compound & case & functional & remark & E$_{a}$ relative to separately adsorbed reactants [eV] \\
\hline
reaction Ir(EtCp)* + H* → Ir* + EtCpH* on Ir(111) & EtCpH: 1-ethylcyclopentadiene & optB88-vdW//rev-vdW-DF2 & the same calculation in rev-vdW-DF2 missed its lab check; the path may rise further; only an estimate, as no saddle converged & 1.87 \\
reaction Mo(CH2CHCH2)Cp(CO)2* + O* → Mo(CH2CCH2)Cp(CO)2* + OH* on Mo(111) & - & RPBE//rev-vdW-DF2 & - & 0.74 \\
reaction Ru(dmpd)2* + H* → Ru(dmpd)* + Hdmpd* on Ru(10-11) & Hdmpd: 2,4-dimethyl-1,3-pentadiene, dmpd: 2,4-dimethylpentadienyl & RPBE//rev-vdW-DF2 & the path may rise further; only an estimate, as no saddle converged & 1.17 \\
reaction Me-amd* + HI* → HMe-amd* + I* on Rh(111) & HMe-amd: N,N'-dimethylacetamidine, Me-amd: N,N'-dimethylacetamidinate & RPBE//rev-vdW-DF2 & - & 0.57 \\